DFT results

At the RPBE level, CuAl4 (No. 68) shows a D(E) averaged from about 0.2 eV below to about 0.2 eV above E_F of 0.328 states/eV per atom.
According to DFT (r2SCAN), ZnGeN2 (No. 187) (remark: doubtful) has a D(E) averaged from about 0.2 eV below to about 0.2 eV above E_F of 0.316 states/eV per atom.